{"compound": "amorphous SiO2 surface with an OH density of 4.1 nm⁻²", "system": "reaction O-H* + O-ZnMe* → (O)2Zn* + CH4 (later ligand exchange; following O-H* + ZnMe2 → O-ZnMe* + CH4; the grafted Zn is bonded to one O of the surface), 1.45 nm² cell", "method": "ωB97M-V//r²SCAN+rVV10 with a CCSD(T) cluster correction", "remark": "r2SCAN+rVV10 missed its lab check on barriers; may be largely strain; one patch of a glass that a learned potential made", "activation energy E_a [eV]": 1.29, "activation energy of the reverse reaction starting from the adsorbed products [eV]": 1.41}
{"compound": "Si(100)-(2×1):H with one H on each dimer atom", "system": "etch step (*Si)SiF3 + H2O(g) → *SiH + SiF3(OH)(g) (H2O breaking the last Si-Si back bond; once the site has reacted with 2 HF), 1.18 nm² cell", "method": "ωB97M-V//r²SCAN+rVV10 with a CCSD(T) cluster correction", "remark": "r2SCAN+rVV10 missed its lab check on barriers", "ΔE‡ relative to the adsorbed state [eV]": 1.72, "energy of the TS referenced to the separated reactants [eV]": 1.45, "E_a,rev (from the adsorbed products) [eV]": 2.99, "overall barrier including desorption (largest rise from any state to a later one) [eV]": 1.72}